| Crystal | Space group | Case | Theory | Remark | Result |
|---|---|---|---|---|---|
| ordered Hf$_{0.5}$Zr$_{0.5}$Si | Pmc2$_1$, orthorhombic | tungsten replacing hafnium (W$_{\mathrm{Hf}}$), 25% W | WC | - | density of states within about 0.4 eV of the Fermi level 0.381 states/eV per atom |
| Mg$_4$SrTi | P$\bar{6}$m2, hexagonal | - | DFT (LDA) | doubtful | density of states within about 0.4 eV of the Fermi level 0.941 states/eV per atom |
| AuLa | Cmcm, orthorhombic | yttrium replacing lanthanum (Y$_{\mathrm{La}}$), 1 in 12 | DFT-PBEsol | - | density of states within about 0.4 eV of the Fermi level 0.811 states/eV per atom |
| C$_2$SiW | R3m, rhombohedral | gallium replacing silicon (Ga$_{\mathrm{Si}}$), 14.3% Ga | revPBE | - | density of states within about 0.4 eV of the Fermi level 0.370 states/eV per atom |
| ordered Hf$_{0.5}$Ti$_{0.5}$W$_2$ | F$\bar{4}$3m, cubic | neutral hafnium antisite on the tungsten site (Hf$_{\mathrm{W}}$), 24-atom cell | DFT (r2SCAN) | - | density of states within about 0.4 eV of the Fermi level 0.509 states/eV per atom |
| FeIn$_2$MnO$_6$ | P$\bar{6}$m2, hexagonal | chlorine replacing oxygen (Cl$_{\mathrm{O}}$) (next to 1 Fe and 3 In), 16.7% Cl | DFT-PBE | not the ground state; doubtful | density of states within about 0.4 eV of the Fermi level 0.404 states/eV per atom; spin polarisation near the Fermi level -14.89 % |
| NiPd$_2$PtSi$_2$ | P$\bar{4}$m2, tetragonal | aluminum replacing platinum (Al$_{\mathrm{Pt}}$), 1 in 4 | DFT-PBEsol | - | density of states within about 0.4 eV of the Fermi level 0.486 states/eV per atom |
| Al$_9$Ti$_2$W | P4/mmm, tetragonal | tantalum replacing titanium (Ta$_{\mathrm{Ti}}$), 1 in 4 | DFT-PBEsol | - | density of states within about 0.4 eV of the Fermi level 0.603 states/eV per atom |
| B$_2$FeNi | Pmn2$_1$, orthorhombic | sulfur replacing boron (S$_{\mathrm{B}}$) (next to 2 B, 3 Fe and 4 Ni), 1 in 16 | DFT (LDA) | - | density of states within about 0.4 eV of the Fermi level 0.523 states/eV per atom |
| tetragonal Si$_2$Sr | - | potassium replacing strontium (K$_{\mathrm{Sr}}$), 1 in 10 | DFT (r2SCAN) | - | density of states within about 0.4 eV of the Fermi level 0.310 states/eV per atom |
| MoNbSe$_8$W$_2$ | Pmm2, orthorhombic | - | DFT-PBE | - | density of states within about 0.4 eV of the Fermi level 0.255 states/eV per atom |
| Li4Fe4PAs3 | Amm2 | - | MS2 | - | density of states within about 0.4 eV of the Fermi level 0.497 states/eV per atom |
| Al$_4$Ir$_2$MoRu$_2$ | P3m1, trigonal | - | MS2 | - | density of states within about 0.4 eV of the Fermi level 0.716 states/eV per atom |
| Na9CdAg17 | P-62m | - | rev-vdW-DF2 | - | density of states within about 0.4 eV of the Fermi level 0.264 states/eV per atom |
| BaGe | Cmcm, orthorhombic | potassium replacing barium (K$_{\mathrm{Ba}}$), 1 in 16 | DFT (LDA) | - | density of states within about 0.4 eV of the Fermi level 0.428 states/eV per atom |
| CoCu$_2$Ni | Cm, monoclinic | platinum replacing nickel (Pt$_{\mathrm{Ni}}$) (next to 4 Co, 6 Cu and 2 Ni), 25% Pt | DFT-PBE | - | density of states within about 0.4 eV of the Fermi level 0.995 states/eV per atom; spin polarisation near the Fermi level -60.27 %; net spin moment of the cell 8.034 μB; largest spin moment on one atom 1.733 μB |
| AuSi$_3$Sr | I4mm, tetragonal | - | DFT-PBE | - | density of states within about 0.4 eV of the Fermi level 0.291 states/eV per atom |
| Mo6PtAl | Pm-3 | Si substituting for Al, 1 in 4 | DFT-PBE | - | density of states within about 0.4 eV of the Fermi level 0.664 states/eV per atom |
| fluorite-type Al$_2$Pt | Fm$\bar{3}$m, cubic | tin replacing aluminum (Sn$_{\mathrm{Al}}$), 1 in 16 | DFT (r2SCAN) | - | density of states within about 0.4 eV of the Fermi level 0.367 states/eV per atom |
| Ru2NiPt3Al6 | Cm | - | SCAN | - | density of states within about 0.4 eV of the Fermi level 0.335 states/eV per atom |
| Nb$_5$S$_8$Se$_8$W$_3$ | P1, triclinic | - | PBE+D3(BJ) | doubtful | density of states within about 0.4 eV of the Fermi level 0.505 states/eV per atom |
| Zr4C3N | Pm-3m | neutral Zr vacancy (next to 6 C), 32-atom cell | DFT-PBE | - | density of states within about 0.4 eV of the Fermi level 0.275 states/eV per atom |
| CGeSi$_2$ | P$\bar{4}$m2, tetragonal | - | DFT (LDA) | - | density of states within about 0.4 eV of the Fermi level 0.130 states/eV per atom |
| Co$_2$Rh$_3$Ru$_7$ | P$\bar{6}$2m, hexagonal | - | DFT-PBE | - | density of states within about 0.4 eV of the Fermi level 1.097 states/eV per atom; spin polarisation near the Fermi level 2.02 %; largest spin moment on one atom 0.593 μB |
| ordered Sn$_{0.25}$Ge$_{0.75}$ | P$\bar{4}$m2, tetragonal | neutral germanium antisite on the tin site (Ge$_{\mathrm{Sn}}$), 32-atom cell | DFT-PBEsol | - | density of states within about 0.4 eV of the Fermi level 0.070 states/eV per atom |
| CHfOZr | R3m, rhombohedral | neutral vacant carbon site (Va$_{\mathrm{C}}$), 28-atom cell | DFT-PBEsol | - | density of states within about 0.4 eV of the Fermi level 0.385 states/eV per atom |
| dyscrasite (Ag$_3$Sb) | Pmm2, orthorhombic | magnesium replacing silver (Mg$_{\mathrm{Ag}}$) (site 3 of 3), 1 in 24 | DFT-PBEsol | - | density of states within about 0.4 eV of the Fermi level 0.258 states/eV per atom |
| CrHfN$_3$Ti | Imm2, orthorhombic | neutral vacant chromium site (Va$_{\mathrm{Cr}}$), 30-atom cell | DFT-PBE | - | density of states within about 0.4 eV of the Fermi level 0.318 states/eV per atom; spin polarisation near the Fermi level -10.75 %; net spin moment of the cell 8.377 μB; largest spin moment on one atom 2.052 μB |
| A15 Nb3Ge | Pm-3n | Bi substituting for Ge, 25% Bi | DFT-PBEsol | doubtful | density of states within about 0.4 eV of the Fermi level 0.887 states/eV per atom |
| C$_5$Si$_3$Ta$_2$ | P3m1, trigonal | boron replacing carbon (B$_{\mathrm{C}}$) (site 5 of 5), 20% B | DFT (LDA) | doubtful | density of states within about 0.4 eV of the Fermi level 0.280 states/eV per atom |
| ordered Hf$_{0.5}$Zr$_{0.5}$Mo$_2$ | F$\bar{4}$3m, cubic | - | DFT-PBEsol | - | density of states within about 0.4 eV of the Fermi level 0.593 states/eV per atom |
| ordered Hf$_{0.5}$ZrTi$_{0.5}$N | Amm2, orthorhombic | - | DFT-PBEsol | - | density of states within about 0.4 eV of the Fermi level 0.512 states/eV per atom |